Crystal	Case	Method	Remark	Result
isolated slab with 6 metal-atom layers built from bulk P42/nmc HfO2 in the (001) orientation	indices based on a 3.6 × 3.6 × 5.2 Å unit cell, F substituted for 2 O per 25 Å² on each face, 2 F per O removed	r²SCAN+rVV10	not checked against measurements; it may have no barrier to the lower form; only metastable	surface stress along the cell's 5.04 Å edge (positive if tensile) -6.07 N/m; surface stress perpendicular to the cell's 5.04 Å edge (positive if tensile) -0.63 N/m; magnitude of the shear surface stress along the cell's 5.04 Å edge 0.56 N/m
free-standing rock-salt (Fm-3m) AlN(110) slab with 7 cation layers	clean slab	HSE06 on r²SCAN+rVV10 geometries	not checked against measurements; the k-mesh can miss a band edge	electron affinity (from the bulk band edge, mean of both faces) -0.12 eV